DFT results

## HfZrO$_{4}$ [#7], lanthanum–tungsten complex (LaZr–WHf), polar orthorhombic phase, Hf and Zr in alternate (001) planes, charge 0, spin 1/2, about C1 symmetry, nucleus: Hf with 7 O at 2.04 to 2.25 Å, 3.84 Å from the atom with the most spin
DD-PBE0 on HSE06 geometries results
atomic spin population (Voronoi partitioning): 0.003 electrons

## interstitial H in amorphous In-Sn-Zn oxide (In:Sn:Zn = 4:1:1), mean over sites
HISS + transition-state theory with r2SCAN prefactors results
remark: a learned potential made the glass; not checked against measurements; in r2SCAN it would probably ionise first at some sites; a larger cell would probably lower r2SCAN's barrier at some sites
log10 of the hop rate (s⁻¹) for the lowest-barrier H jump between metal atoms, charge state -1, 100 °C: 2.3
log10 of the hop rate (s⁻¹) for the lowest-barrier H jump between metal atoms, charge state -1, 250 °C: 5.4
log10 of the hop rate (s⁻¹) for the lowest-barrier H jump between metal atoms, charge state -1, 400 °C: 7.2